Calculated properties

(103)-oriented PrMn2Si2 surface (I4/mmm, tetragonal), outermost layer Mn, subsurface Si | r2SCAN | outer atoms move out from slab middle (Mn) -0.16 Å
Hf3Ti3NiSb2 (P-62m), (10-10) surface, ending in Hf over Sb | r2SCAN | outer atoms move out from slab middle (Hf) -0.28 Å
(010)-oriented monoclinic Nb6C5 surface, outermost layer a half layer of Nb2C, subsurface 2 C | r2SCAN | outer atoms move out from slab middle (Nb) -0.22 Å | outer atoms move out from slab middle (C) -0.12 Å
(0001)-oriented Ni2Ge(BO3)2 surface (R-3, rhombohedral), outermost layer a half layer of Ge, subsurface BO3 | r2SCAN+U+rVV10 | outer atoms move out from slab middle (Ge) -0.38 Å
(110)-oriented Ge3O4 surface (Pbam, orthorhombic), outermost layer Ge, subsurface O | r2SCAN | outer atoms move out from slab middle (Ge) -0.77 Å
(110)-oriented SrBe13 surface (Fm-3c, cubic), outermost layer Be, subsurface 2 Be | r2SCAN | outer atoms move out from slab middle (Be) -0.25 Å
(100)-oriented B2 RhIn surface, outermost layer a half layer of In, subsurface Rh | r2SCAN | outer atoms move out from slab middle (In) -0.20 Å
(101)-oriented Hf2Ge surface (I4/mcm, tetragonal), outermost layer Hf, subsurface Ge | r2SCAN | outer atoms move out from slab middle (Hf) -0.17 Å